According to r2SCAN+rVV10, a free-standing (101) film of 5 cation layers cut from tetragonal (P42/nmc) Hf0.5Zr0.5O2 (indexed on a 3.6 × 3.6 × 5.2 Å cell, Hf and Zr in alternate planes, with 4 H2O taken up on each face per 45 Å² cell) (remark: not checked against measurements; it may have no barrier to the lower form; sensitive to the arrangement of H; only metastable) has an average bond length of 3-fold cation-coordinated OH at the termination with the higher vacuum level of 2.36 Å, an average net Bader charge of OH with 3 cation neighbors at the higher-vacuum-level surface of -0.71 e, a mean d(cation–H₂O) for H₂O bonded to 1 cation on the face with higher E_vac of 2.40 Å and an average H₂O Bader charge on the termination with the higher vacuum level (species bound to 1 cation) of -0.02 e.